[GGA-PBEsol] Co2VSi [Fm-3m, no. 225]: density of states within about 0.2 eV of the Fermi level = 0.991 states/eV per atom, mean Fermi velocity = 1.887 10⁵ m/s, spin polarisation near the Fermi level = 32.79 %, largest spin moment on one atom = 1.008 μB
[GGA-PBE] MnCo4Ni3 [P-4m2, no. 115], +2% uniaxial deformation along [001]: density of states within about 0.2 eV of the Fermi level = 1.061 states/eV per atom, spin polarisation near the Fermi level = -55.93 %, largest spin moment on one atom = 3.014 μB, energy relative to the unstrained cell = 2.159 meV/atom, uniaxial stress, positive in tension = 3.207 GPa
[GGA-PBEsol] Sn2PbSi [P3m1, no. 156]: density of states within about 0.2 eV of the Fermi level = 0.172 states/eV per atom
[rSCAN] TiMoN2 [P-3m1, no. 164]: density of states within about 0.2 eV of the Fermi level = 0.299 states/eV per atom, mean Fermi velocity = 3.759 10⁵ m/s
[LAK] TaMo [R-3m, no. 166], (0001) in-plane biaxial strain of +3%: density of states within about 0.2 eV of the Fermi level = 0.832 states/eV per atom
[GGA-PBEsol] ZrTaTi2Si4 [Cmmm, no. 65], -0.5% uniaxial deformation along [100]: density of states within about 0.2 eV of the Fermi level = 0.576 states/eV per atom, energy relative to the unstrained cell = 0.243 meV/atom, uniaxial stress, positive in tension = -0.762 GPa
[WC] HfCoGe2Si2 [R3m]: density of states within about 0.2 eV of the Fermi level = 0.287 states/eV per atom
[PBE+SOC] NiCuSi4 [P4/mmm], at 6 GPa (remark: doubtful): density of states within about 0.2 eV of the Fermi level = 0.343 states/eV per atom
[GGA-PBEsol] W5Ta [Cmmm]: density of states within about 0.2 eV of the Fermi level = 0.392 states/eV per atom
[WC+SOC] α′-Ag3In: density of states within about 0.2 eV of the Fermi level = 0.300 states/eV per atom, mean Fermi velocity = 12.29 10⁵ m/s
[GGA-PBE] TiWCo4 [F-43m, no. 216]: density of states within about 0.2 eV of the Fermi level = 1.595 states/eV per atom, spin polarisation near the Fermi level = -9.62 %, largest spin moment on one atom = 0.291 μB
[PW91] NbMoN2 [P-6m2]: density of states within about 0.2 eV of the Fermi level = 0.456 states/eV per atom, mean Fermi velocity = 4.783 10⁵ m/s